Simulation summary

AM05 run on In2CO [P3m1] finished: theoretical band gap = 0.0 eV